DFT results

With GGA-PBEsol, we obtain for CsCl-type GdCd in #221 (on the lattice of CaCd) a maximum site-projected spin moment of 6.936 μ_B.

With GGA-PBE, we obtain for monoclinic Sc2GaN3 in #12 (-3% uniaxial strain along [100]) a volume per atom of 11 Å3/atom.